Ce_Ca in Zr3Ca2O8 [C2/m, monoclinic] (in the growth that favours it most) was studied in r²SCAN with HSE06 band edges (remark: further charges may be stable), where its formation energy at the VBM for charge state +2 equals -7.21 eV, its formation energy at the VBM for charge state +1 equals -4.40 eV and its formation energy at the VBM for charge state 0 equals 0.81 eV.

Within r²SCAN with HSE06 band edges, Ho on Ba's site in Ba3Sn2O7 [I4/mmm] (site 4e at 0 0 0.19, in the growth that favours it most) is found to have a formation energy at the VBM for charge state +1 of -1.26 eV and a formation energy at the VBM for charge state 0 of 2.26 eV.

Ag_Mg in AlMg2AgTe4 [I-42m, tetragonal] (in the growth that favours it most) was studied in r²SCAN+rVV10 with HSE06 band edges (remark: further charges may be stable), where its formation energy at the VBM for charge state 0 equals 0.73 eV and its formation energy at the VBM for charge state -1 equals 1.39 eV.

Within r²SCAN+rVV10 with HSE06 band edges, Te on Se's site in Cd4TeSe3 [R3m] (site 3a at 0 0 0.06, in the growth that favours it most) is found to have a formation energy at the VBM for charge state 0 of 0.02 eV.

F_Se in InAgTeSe [Cc, monoclinic] (in the growth that favours it most) was studied in r²SCAN+rVV10 with HSE06 band edges (remark: further charges may be stable), where its formation energy at the VBM for charge state +1 equals 0.86 eV, its formation energy at the VBM for charge state -1 equals 2.58 eV and its formation energy at the VBM for charge state -2 equals 4.23 eV.

Within r²SCAN with HSE06 band edges, V_Ca in Al2Ca3P4 [C2/c, monoclinic] (site 8f at 0.12 0.37 0.97, in the growth that favours it most) is found to have a formation energy at the VBM for charge state -1 of 2.77 eV and a formation energy at the VBM for charge state -2 of 2.93 eV.

Interstitial H in BaBi2O6 [P-31m] (in equilibrium with the phases into which the crystal would decompose) was studied in r²SCAN with HSE06 band edges (remark: further charges may be stable), where its formation energy at the VBM for charge state +1 equals -1.83 eV.

O_P in HgNa4P2 [R-3m, rhombohedral] (in the growth that favours it most) was studied in r²SCAN+rVV10 with HSE06 band edges (remark: further charges may be stable), where its formation energy at the VBM for charge state +1 equals 1.85 eV, its formation energy at the VBM for charge state 0 equals 2.89 eV and its formation energy at the VBM for charge state -1 equals 3.86 eV.